We ran PBEsol ΔSCF on r²SCAN+rVV10 geometries on a surface Ir atom (bonded to 9 Ir, and to O of the adsorbate; 0.1 Å above the adsorbate-free surface's top heavy atom) beside intact adsorbed EtOH on bare Ir(111) slab (0.98 nm⁻² coverage) and found that its core-level Ir 4f7/2 binding energy (from the Fermi level, calibrated to one measured line) is 60.64 eV and its core-level Ir 4f7/2 binding-energy shift (relative to the substrate's own line) is -0.17 eV.
We ran rev-vdW-DF2 with spin-orbit coupling on AbA-BcB-CbC-BcB-stacked 4-layer WSe2 (site order: bottom to top, uppercase = anion) (remark: not checked against measurements) and found that its valence band maximum relative to the vacuum above (at Γ) is -5.056 eV, its share of the valence band maximum on layer 1 from the bottom is 8 %, its share of the valence band maximum on layer 2 from the bottom is 39 %, its share of the valence band maximum on layer 3 from the bottom is 42 %, its share of the valence band maximum on layer 4 from the bottom is 11 % and its conduction band minimum relative to the vacuum above (at 0.56 of the way from Γ to K) is -4.085 eV.
When one Zn atom on free-standing monolayer h-BN with a single N vacancy (where it lands from below) is calculated with r²SCAN+rVV10, the Bader charge of Zn is 0.06 e, the Hirshfeld moment of Zn is 0.53 μB, the net spin moment is 1 μB and the shortest Zn-B distance is 2.22 Å.
We ran r²SCAN-D4//ωB97X-D3(BJ) on the reaction of Rh(CH2CHCH2)(CO)2 with HCl to form RhCl(CO)2 and CH3CHCH2 in the gas phase (remark: the same calculation in ωB97M-V missed its lab check on transition metals' reaction enthalpies) and found that its reaction enthalpy at 298 K is 29.8 kJ/mol.
We ran ωB97M-V//ωB97X-D3(BJ) on the BH2(AsH3) + H⁺ + 2e⁻ channel in the electron ionization of gas-phase BH3(AsH3) (remark: not checked against measurements) and found that its thermochemical threshold energy at 0 K is 17.55 eV.
We ran harmonic transition-state theory on rev-vdW-DF2 on CHCHO(a) → C2H2(a) + O(a) on the Ru(10-15) facet (remark: this method missed its lab check on barriers) and found that its log10 of the forward rate constant in s⁻¹ (200 °C) is 6.9, its log10 of the forward rate constant in s⁻¹ (300 °C) is 8.0, its log10 of the forward rate constant in s⁻¹ (400 °C) is 8.7 and its log10 of the backward rate constant in s⁻¹ (300 °C, per site at unit coverages) is -2.8.
When the reaction O-H* + MoCl5 → O-MoCl4* + HCl at a full inhibitor layer of 1,3-diisopropylimidazol-2-ylidene (bound by IiPr → IiPr*; 0.9 per nm²) on amorphous Al2O3 with 7.2 OH per nm² (1.11 nm² cell) is calculated with r²SCAN+rVV10 (remark: one patch of a glass that a learned potential made; the slab has a lower form), the reacting H-Cl distance at the transition state is 1.52 Å, the reacting Mo-O distance at the transition state is 1.78 Å, the reacting O-H distance at the transition state is 1.24 Å and the reacting Mo-Cl distance at the transition state is 2.84 Å.
We ran r²SCAN (VASP) on P substituting for Sb at an intrinsic stacking fault (ISF) on (111) in InSb in No. 216 (charge q = 0, vs. the same site in the bulk crystal) (remark: not checked against measurements) and found that its site energy (0.5 Å from the fault's middle towards the anion face, in hexagonal stacking) is 0.015 eV, its site energy (3.3 Å from the fault's middle towards the cation face, in hexagonal stacking) is 0.015 eV, its site energy (4.3 Å from the fault's middle towards the anion face, in cubic stacking) is 0.009 eV and its site energy (7.1 Å from the fault's middle towards the cation face, in cubic stacking) is 0.008 eV.
We ran r²SCAN-D4/SMD//B3LYP-D4 with no outer waters on the aqueous conversion of [Ce(H2PO4)(H2O)8]³⁺ (tricapped trigonal prismatic, singlet, ligand bound by 1 phosphoryl O, protonated at phosphoryl O ×2) to [Ce(H2PO4)(H2O)7]³⁺ (square antiprismatic, singlet, ligand bound by 1 phosphoryl O, protonated at phosphoryl O ×2) (balanced by liquid water; ligand, in any protonation state: phosphate) (remark: not checked against measurements) and found that its standard Gibbs energy change at 25 °C is -1.4 kJ/mol.
When the antipolar Pbca phase of ZrO2 with Al substituted on 6.25% of the cation sites and 1.56% of the O sites vacant for charge compensation (+1% biaxial strain relative to the polar phase's (111) plane, lowest-energy orientation for this phase, one Zr30Al2O63 SQS cell) is calculated with LDA (remark: not checked against measurements), the shortest edge of the pseudocubic cell is 5.019 Å, the middle edge of the pseudocubic cell is 5.042 Å and the longest edge of the pseudocubic cell is 5.203 Å.
We ran PBEsol on r²SCAN geometries on Li_i at the I2 fault lying in the (0001) plane in CdS in No. 186 (defect charge of +1) (remark: not checked against measurements) and found that its segregation energy (on the lowest site in the fault, negative if bound, from the side of the polar fault on which the guest's energy is lower) is -0.149 eV.
When the O–Pb pair (neutral atoms, isolated) (most stable electronic state found) is calculated with scalar-relativistic r²SCAN, the energy of the next electron configuration found above the lowest (1 Å apart) is 0.06 eV and the energy of the next electron configuration found above the lowest (1.1 Å apart) is 0.14 eV.
We ran r2SCAN on B bound to a monovacancy in Cu in No. 225 (12-fold Cu-coordinated B, including the cost of creating the vacancy, α-rhombohedral B reference state) (remark: not checked against measurements) and found that its solution energy (without zero-point energy) is 1.80 eV.
We ran ωB97M-V//ωB97X-D3(BJ) on the gas-phase dissociative electron attachment e⁻ + SnH3F → SnH2F + H⁻ (remark: not checked against measurements) and found that its thermochemical threshold energy at 0 K is 2.41 eV.
We ran HSE06 on Al on C's site in C in Fd-3m (charge +1, spin 1, about C3v symmetry) (remark: probably depends on the cell's size) and found that its net spin on all the Al atoms is 0.11 electrons and its net spin on all the C atoms is 1.89 electrons.
When A15 Zr3Hg (r2SCAN-relaxed structure) is calculated with r²SCAN + spin-orbit coupling, the ballistic conductance per area (across the (001) plane) is 0.437 ×10¹⁵ S/m², the ballistic conductance per area (across the (110) plane) is 0.449 ×10¹⁵ S/m² and the ballistic conductance per area (across the (111) plane) is 0.454 ×10¹⁵ S/m².
When the I–Bi pair (neutral atoms, isolated) (lowest state identified, atoms colliding head-on, vs. initial relative kinetic energy) is calculated with scalar-relativistic PBE0 (remark: not checked against measurements; lacks spin-orbit coupling, which matters here), the distance of closest approach (at 1 eV) is 2.194 Å, the distance of closest approach (at 3 eV) is 2.096 Å, the distance of closest approach (at 10 eV) is 1.899 Å, the distance of closest approach (at 30 eV) is 1.645 Å and the distance of closest approach (at 100 eV) is 1.332 Å.
We ran HSE06 ΔSCF on r²SCAN geometries on an In atom (neighbours O at 1.97, 2.11, 2.12, 2.23 and 2.26 Å; nearest metal Zn at 3.07 Å) in amorphous phase of In-Ga-Zn-O with 1:1:4 cation stoichiometry (defect-free, melt-quenched sample 1) (remark: not checked against measurements; a learned potential made the glass) and found that its core-level In 3d binding-energy shift (relative to its element's mean in the defect-free film) is -0.32 eV.
We ran scalar-relativistic CCSD(T) on the Ge–Se pair (neutral atoms, isolated) (pair energy minus the sum of the isolated-atom energies, lowest state found) (remark: not checked against measurements) and found that its interaction energy (1.3 Å apart) is 27.70 eV, its interaction energy (1.4 Å apart) is 15.89 eV, its interaction energy (1.5 Å apart) is 7.964 eV, its interaction energy (1.6 Å apart) is 2.703 eV, its interaction energy (1.8 Å apart) is -2.842 eV and its interaction energy (2 Å apart) is -4.747 eV.
When an unsupported (0001) nanosheet of 3 cation layers taken from the wurtzite polymorph of ZnO (P6_3mc) ((2×2) surface cell, OH⁻ on the positive face and H⁺ on the negative face, 2 of each added per 36 Å²) is calculated with one-shot HSE06 on r²SCAN+rVV10 orbitals and geometries (remark: this method missed its lab check; sensitive to the arrangement of H; the k-mesh can miss a band edge), the ionisation energy (from the bulk band edge, polarization's positive face) is 5.22 eV and the ionisation energy (from the bulk band edge, polarization's negative face) is 6.05 eV.
We ran transition-state theory on ωB97M-V//PBE0-D3(BJ) on the gas-phase reaction Si(NEtMe)4 + HF → SiF(NEtMe)3 + HNEtMe (remark: not checked against measurements; the barrier from the reactants' complex may be much higher) and found that its log10 of the rate per molecule in s⁻¹ under 100 Pa of the co-reactant (200 °C) is -2.0, its log10 of the rate per molecule in s⁻¹ under 100 Pa of the co-reactant (300 °C) is -1.4 and its log10 of the rate per molecule in s⁻¹ under 100 Pa of the co-reactant (400 °C) is -0.9.
When the gas-phase dissociation Ir(EtCp)(C2H4) → Ir(C2H4) + EtCp is calculated with ωB97M-V//ωB97X-D3(BJ) (remark: not checked against measurements), the bond dissociation energy at 0 K is 3.95 eV.
We ran rev-vdW-DF2 on substitutional Cl at the Si site 3.3 Å below the Ni/Si-terminated NiSi(010) surface (b < a < c setting) and found that its height of Cl above the clean surface's top atoms is -3.26 Å, its displacement of Cl from the lattice site is 0.22 Å, its distance from Cl to the nearest Ni is 2.24 Å, its Bader charge of Cl is -0.51 e and its largest displacement of a host atom is 0.21 Å.
We ran LAK on r²SCAN geometries on tellurium-doped silicon (Fd-3m) with a substitutional dopant concentration of 7.7×10²⁰ cm⁻³ (1.56 at.%) (periodic charge-neutral doping, pristine r2SCAN lattice constants, SOC not included) (remark: the same calculation in HSE06 missed its lab check) and found that its calculated change in the band gap on doping (between the host-like band edges) is -0.109 eV.